Calculated properties

1. LaSc7 (P-6m2): PET-OMat-S (machine-learned potential) volume per atom 26.1 A^3/atom
2. HgZn2S2Se (P3m1), aluminum substituting for mercury (AlHg) (next to 1 S and 3 Se), dopant: Al, 16.7%: DFT (PBE) unit-cell parameter a 3.996 angstrom, c-axis lattice parameter 20.19 angstrom, mean dopant-site bond length (CN = 4) 2.393 angstrom, ΔV_atom/V_atom -0.524 %
3. ordered W0.5Mo0.5Te2 (P21/m), phosphorus substituting for tellurium (PTe) (site 4 of 4), dopant: P, 6.25%: PBE+D3(BJ) density of states within about 0.4 eV of the Fermi energy 0.323 states/eV per atom
4. rock-salt CdS (Fm-3m), Zn substituting for Cd, 1 in 16: PET-OMAD-S (machine-learned potential) substitutional energy 0.14 eV